the Sn2Ga2In3 (100) surface (C2/m, no. 12) (10.2-Å-thick slab) was studied in HSE, where its work function φ equals 3.96 eV.